Simulation summary

Task: estimate the PBEsol+DMFT result for AlInNbHf in P4mm, #99.
Answer: maximum PM-phase persistent d-shell moment 0.064 Bohr magnetons, largest instantaneous d-electron local moment 1.726 Bohr magnetons and mass enhancement m*/m 1.049

Q: What does PBEsol+DMFT give for AlVO4 in Fd-3m?
A: The maximum PM-phase persistent d-shell moment is 0.020 Bohr magnetons and the largest instantaneous d-electron local moment is 1.471 Bohr magnetons.

Q: What does PBEsol+DMFT give for NbVWSi6 in Fmm2?
A: The maximum PM-phase persistent d-shell moment is 0.182 Bohr magnetons, the largest instantaneous d-electron local moment is 1.841 Bohr magnetons and the mass enhancement m*/m is 1.125.

Q: What does PBEsol+DMFT give for VBaAsO6 in P312, #149?
A: The maximum PM-phase persistent d-shell moment is 0.000 Bohr magnetons and the largest instantaneous d-electron local moment is 1.431 Bohr magnetons.

Q: What does PBEsol+DMFT give for Mn3GaC in Pm-3m?
A: The maximum PM-phase persistent d-shell moment is 2.379 Bohr magnetons and the largest instantaneous d-electron local moment is 2.912 Bohr magnetons.

Task: estimate the PBEsol+DMFT result for LiNbS3 in R3c.
Answer: maximum PM-phase persistent d-shell moment 0.064 Bohr magnetons and largest instantaneous d-electron local moment 1.630 Bohr magnetons

Q: What does PBEsol+DMFT give for VTa2N3 in Cm, #8?
A: The maximum PM-phase persistent d-shell moment is 0.074 Bohr magnetons, the largest instantaneous d-electron local moment is 1.661 Bohr magnetons and the mass enhancement m*/m is 1.156.

Task: estimate the PBEsol+DMFT result for NbCrBa2S4O2 in I4/mmm, #139 (remark: not the ground state).
Answer: maximum PM-phase persistent d-shell moment 3.025 Bohr magnetons and largest instantaneous d-electron local moment 3.224 Bohr magnetons